First-principles data

r²SCAN with HSE06 band edges run on yttrium scandate (YScO3) [Ibca], Pm dopant on an Y site, site 8e at 0 0.25 0.04 (remark: further charges may be stable; 4f levels left out) finished: (0/−1) thermodynamic transition level above the valence band edge = 5.18 eV, (0/−1) thermodynamic transition level below the conduction band edge = 0.43 eV, (−1/−2) thermodynamic transition level above the valence band edge = 5.25 eV, (−1/−2) thermodynamic transition level below the conduction band edge = 0.37 eV